DFT results

Within HSE06, Bi replacing Ga (BiGa) in ordered Ga0.5Al0.5Sb in P-4m2, No. 115 (an ordered alloy) is found to have a shortest Bi–Sb bond length, q = +2 of 2.88 Å, a magnitude of the Bi displacement from its lattice site for defect charge +2 of 0.02 Å, a shortest Bi–Sb bond length, q = +1 of 2.93 Å, a magnitude of the Bi displacement from its lattice site for defect charge +1 of 0.02 Å, a shortest Bi–Sb bond length, q = 0 of 2.95 Å and a magnitude of the Bi displacement from its lattice site for defect charge 0 of 0.09 Å.